Calculated properties

Hg2SSe (space group P1, #1); r²SCAN+D3(BJ); density: 8.394 g/cm³; mean distance to the nearest neighbour: 2.436 Å; lattice constant a: 4.260 Å; lattice constant b: 7.375 Å; lattice constant c: 10.56 Å; mean distance from Se to its 2 nearest neighbours: 2.499 Å
O5TaV (space group P-1, #2); HSE06; density: 6.642 g/cm³; mean distance to the nearest neighbour: 1.776 Å; lattice constant a: 4.786 Å; lattice constant b: 5.427 Å; lattice constant c: 6.532 Å; mean distance from Ta to its 6 nearest neighbours: 2.004 Å
Cu4K4SSe3 (space group Imm2, #44); HSE06; density: 3.915 g/cm³; mean distance to the nearest neighbour: 2.694 Å; lattice constant a: 4.150 Å; lattice constant b: 19.30 Å; lattice constant c: 7.195 Å; mean distance from Se to its 3 nearest neighbours: 2.421 Å
B2Bi7Ga2In3 (space group R3m, #160); r2SCAN; density: 7.399 g/cm³; mean distance to the nearest neighbour: 2.641 Å; lattice constant a: 4.427 Å; lattice constant c: 78.09 Å; mean distance from the Bi site to its first shell of neighbours: 2.715 Å
Pb2MnO3 (space group Immm); r2SCAN (remark: not the ground state); density: 9.216 g/cm³; mean distance to the nearest neighbour: 2.173 Å; lattice constant a: 3.628 Å; lattice constant b: 3.894 Å; lattice constant c: 13.20 Å; mean distance from the Pb site to its 7 nearest neighbours: 2.671 Å
TaWN (space group P4/nmm); r2SCAN; density: 16.88 g/cm³; mean distance to the nearest neighbour: 2.195 Å; lattice constant a: 3.080 Å; lattice constant c: 7.857 Å; mean distance from the W site to its first shell of neighbours: 2.190 Å
Pd5SnP (space group P4/mmm); r2SCAN; density: 10.37 g/cm³; mean distance to the nearest neighbour: 2.531 Å; lattice constant a: 3.956 Å; lattice constant c: 6.978 Å; mean distance from the Sn site to its 12 nearest neighbours: 2.849 Å
Ga2O4Zn (space group Cmcm, #63); HSE06; density: 6.737 g/cm³; mean distance to the nearest neighbour: 1.973 Å; lattice constant a: 2.876 Å; lattice constant b: 9.521 Å; lattice constant c: 9.681 Å; mean distance from the Ga site to its 6 nearest neighbours: 1.997 Å [experiment: Ga2O4Zn (Fd-3m): density 6.15 g/cm³]
GaSbSeTe2 (space group C2/m, #12); r²SCAN+D3(BJ); density: 5.629 g/cm³; mean distance to the nearest neighbour: 2.580 Å; lattice constant a: 21.68 Å; lattice constant b: 4.185 Å; lattice constant c: 6.841 Å; β of the conventional cell: 92.21 °
Co2InPdSb (space group P3m1, #156); PBEsol; density: 9.635 g/cm³; mean distance to the nearest neighbour: 2.530 Å; lattice constant a: 4.151 Å; lattice constant c: 5.322 Å; mean distance from the Co site to its 11 nearest neighbours: 2.655 Å
GaInN4Sc2 (space group Cmmm, #65); r2SCAN; density: 6.092 g/cm³; mean distance to the nearest neighbour: 2.196 Å; lattice constant a: 6.321 Å; lattice constant b: 9.071 Å; lattice constant c: 3.142 Å; mean distance from the Ga site to its 6 nearest neighbours: 2.177 Å
LaZnSi (space group P4/nmm); r2SCAN; density: 5.570 g/cm³; mean distance to the nearest neighbour: 2.789 Å; lattice constant a: 4.396 Å; lattice constant c: 7.171 Å; mean distance from the Si site to its 4 nearest neighbours: 2.630 Å
PSb3Y4 (space group Cmmm, #65); r2SCAN; density: 5.551 g/cm³; mean distance to the nearest neighbour: 2.991 Å; lattice constant a: 8.632 Å; lattice constant b: 12.17 Å; lattice constant c: 4.283 Å; mean distance from the Y site to its 6 nearest neighbours: 3.042 Å
HfPt2Si2 (space group I4/mmm, #139); r2SCAN; density: 13.05 g/cm³; mean distance to the nearest neighbour: 2.471 Å; lattice constant a: 3.984 Å; lattice constant c: 10.02 Å; mean distance from the Pt site to its 4 nearest neighbours: 2.427 Å
HfO6Sn2 (space group P-31m, #162); r2SCAN; density: 7.814 g/cm³; mean distance to the nearest neighbour: 2.072 Å; lattice constant a: 5.255 Å; lattice constant c: 4.549 Å; mean distance from the Hf site to its 6 nearest neighbours: 2.113 Å
NbTiV4 (space group F-43m, #216); r2SCAN; density: 6.411 g/cm³; mean distance to the nearest neighbour: 2.650 Å; lattice constant a: 7.094 Å; mean distance from the V site to its 6 nearest neighbours: 2.508 Å
AgLi5 (space group P-62m, #189); r2SCAN; density: 2.215 g/cm³; mean distance to the nearest neighbour: 2.845 Å; lattice constant a: 5.104 Å; lattice constant c: 4.737 Å; mean distance from the Ag site to its 12 nearest neighbours: 2.903 Å
HgMgS3Zn (space group Cm, #8); r2SCAN; density: 4.739 g/cm³; mean distance to the nearest neighbour: 2.390 Å; lattice constant a: 13.25 Å; lattice constant b: 3.983 Å; lattice constant c: 5.673 Å; β of the conventional cell: 115.2 °
Ca3Ge2O8Sr (space group Pm, #6); HSE06; density: 4.675 g/cm³; mean distance to the nearest neighbour: 2.035 Å; lattice constant a: 5.755 Å; lattice constant b: 3.143 Å; lattice constant c: 9.448 Å; β of the conventional cell: 90.38 °
Al3CoCr2 (space group P4/mmm, #123); r2SCAN (remark: not the ground state); density: 5.150 g/cm³; mean distance to the nearest neighbour: 2.551 Å; lattice constant a: 2.981 Å; lattice constant c: 8.849 Å; mean distance from the Cr site to its 12 nearest neighbours: 2.728 Å
AsBa2PZn (space group Ima2, #46); HSE06; density: 4.985 g/cm³; mean distance to the nearest neighbour: 2.819 Å; lattice constant a: 6.495 Å; lattice constant b: 13.33 Å; lattice constant c: 6.864 Å; mean distance from As to its 2 nearest neighbours: 2.598 Å
rock salt BaO, [001] axis strained uniaxially by +0.8%; HSE06; density: 5.997 g/cm³; mean distance to the nearest neighbour: 2.760 Å; shortest distance from O to its first shell of neighbours: 2.760 Å; longest distance from O to its first shell of neighbours: 2.788 Å; mean transverse strain: -0.222 % [experiment: unstrained BaO (rock salt, Fm-3m): density 6.001 g/cm³ (296 K, X-ray density)]
As2HfNa2 (space group P-3m1, #164); r2SCAN; density: 5.488 g/cm³; mean distance to the nearest neighbour: 2.771 Å; lattice constant a: 4.129 Å; lattice constant c: 7.672 Å; mean distance from the Hf site to its 6 nearest neighbours: 2.787 Å
SSeZn2 (space group P-4m2, #115); r2SCAN; density: 4.763 g/cm³; mean distance to the nearest neighbour: 2.372 Å; lattice constant a: 3.904 Å; lattice constant c: 5.531 Å; shortest distance from Zn to another atom: 2.352 Å
GeMnNa2S4 (space group I-4, #82); r2SCAN; density: 2.659 g/cm³; mean distance to the nearest neighbour: 2.391 Å; lattice constant a: 6.400 Å; lattice constant c: 9.200 Å; mean distance from the Na site to its 4 nearest neighbours: 2.809 Å
Cl2Sr (space group P-3m1, #164); r²SCAN+D3(BJ); density: 2.788 g/cm³; mean distance to the nearest neighbour: 2.903 Å; lattice constant a: 4.409 Å; mean distance from the Sr site to its 6 nearest neighbours: 2.903 Å [experiment: Cl2Sr (cubic, Fm-3m): density 3.052 g/cm³ (298 K)]
Bi2In3 (space group P-3m1, #164); r2SCAN; density: 7.702 g/cm³; mean distance to the nearest neighbour: 3.147 Å; lattice constant a: 5.019 Å; lattice constant c: 7.534 Å; mean distance from the Bi site to its 7 nearest neighbours: 3.206 Å
ZrHfN2 (space group P-6m2); PBEsol; density: 10.69 g/cm³; mean distance to the nearest neighbour: 2.256 Å; lattice constant a: 3.142 Å; lattice constant c: 5.412 Å; mean distance from the Hf site to its 6 nearest neighbours: 2.250 Å
GeSi (space group Pnnm, #58); r2SCAN; density: 3.926 g/cm³; mean distance to the nearest neighbour: 2.368 Å; lattice constant a: 6.455 Å; lattice constant b: 6.748 Å; lattice constant c: 3.912 Å; mean distance from the Ge site to its first shell of neighbours: 2.397 Å
HgSeTe2Zn2 (space group P3m1, #156); r2SCAN; density: 6.410 g/cm³; mean distance to the nearest neighbour: 2.592 Å; lattice constant a: 4.320 Å; lattice constant c: 10.67 Å; mean distance from the Hg site to its 4 nearest neighbours: 2.781 Å
Cs4MoO4S4W (space group C2, #5); HSE06; density: 3.886 g/cm³; mean distance to the nearest neighbour: 2.275 Å; lattice constant a: 12.37 Å; lattice constant b: 7.720 Å; lattice constant c: 10.72 Å; β of the conventional cell: 123.1 °
Ga2N5PSi2Sr2 (space group P1, #1); r2SCAN; density: 4.606 g/cm³; mean distance to the nearest neighbour: 1.946 Å; lattice constant a: 5.504 Å; lattice constant b: 5.720 Å; lattice constant c: 6.089 Å; mean distance from the Ga site to its first shell of neighbours: 1.971 Å